At the DFT (PBE) level, BiBrO4SbY in No. 139 (remark: doubtful: it includes the strain energy of another functional's geometry) shows an YBi2O4Br–YSb2O4Br mixing energy (P4/mmm endmembers as reference) of -12.29 meV per atom.